Crystal  System  Method  Remark  ETS − E(site⁰) − E(H₂, gas) [eV]
O vacancy near the interface of monoclinic HfO₂(001) on amorphous SiO₂  0.8 Å into the monoclinic HfO2 from interface 2, total charge 0, reaction: among the atoms of the O vacancy + H2, a step that forms Hf-H  DFT-HSE06  one path at one site in one model; a more direct path may be much lower; a doubtful saddle; no saddle lies above both ends; not checked against measurements  -0.36
oxygen vacancy (V_O) close to the interface between amorphous Y₂O₃ and amorphous SiO₂  1.3 Å into the amorphous Y2O3 from interface 1, total charge 0, reaction: among the atoms of the O vacancy + H2, a step that breaks Y-O, Y-H, Y-O and Y-H and forms Y-H, Y-O, Y-H and Y-H  DFT-HSE06  one path at one site in one model; a more direct path may be much lower; an end point may not be fully relaxed; more than one step, with one saddle converged; not checked against measurements  -0.47